Ta5Nb3Si6 [Amm2] / mBEEF (remark: doubtful: it includes the strain energy of another functional's geometry) / mixing energy relative to Nb4Si3 and Ta4Si3 in the I4/mmm structure 0.044 meV atom⁻¹